DFT results

vdW-DF2 gives Al₂PbBr₆ in #146 a ΔH_f of -1.3 eV atom⁻¹.

optB88-vdW gives Cs4KF5 in I4 (remark: doubtful) a directional harmonic mean hole mass ⟨1/m_h*⟩⁻¹ of 2.040 m0.

HSE06 gives Au2Ga2Te3Se in C2 (-2.4% biaxial strain in the (001) plane) a theoretical minimum direct band gap of 0.288 eV.

r²SCAN+D3(BJ) gives Sc2SnS4 in R-3m (on the lattice of Sc2GeS4) a mean nearest-neighbour distance of 2.468 angstrom and an avg. NN distance at the Sn site (6 neighbors) of 2.539 angstrom.

PBEsol predicts that AgCuAsO₄ in #82 has a largest local magnetic moment (spin contribution) of 0.497 μ_B.

PBEsol+DMFT gives Mo2Ru3Ni in P-6m2 a largest long-lived d-shell local moment in the paramagnetic state of 0.253 μ_B, an instantaneous d-shell moment (maximum over sites) of 1.760 μ_B and a mass enhancement m*/m of 1.346.

r2SCAN predicts that LaCuO3 in R-3c has a lowest zone-centre optic mode frequency (negative when imaginary) of 54.99 cm⁻¹.

SCAN0 predicts that CaMg₂Bi₂ in #164 (+0.75% biaxial strain in the (0001) plane) has a theoretical electronic band gap of 1.6 eV.

r2SCAN gives MnPt₅ in #65 (-1% biaxial strain in the (010) plane) a N(E) within ~0.2 eV of E_F of 0.753 states/eV per atom, a DOS spin polarization near E_F of 21.13 %, a largest local magnetic moment (spin contribution) of 4.156 μ_B, an energy relative to the unstrained structure of 2.903 meV/atom and an average in-plane normal stress (+ tensile, − compressive) of -3.201 GPa.

PBEsol gives MgZr₃Ir₂NiAl₂ in #38 a lowest zone-centre optic mode frequency (negative when imaginary) of 111.7 cm⁻¹, an electron-phonon coupling strength λ of 0.508 and a mean free path l_e of conduction electrons at 300 K of 3.362 nm.

PBEsol predicts that Sc₂NiAs in #38 (remark: without LO-TO splitting) has a maximum zone-center phonon frequency (no LO-TO splitting) of 264 cm⁻¹.

N12 gives SnSi₂ in #156 (+1.2% biaxial strain in the (0001) plane) a cell volume per atom of 24 A^3/atom.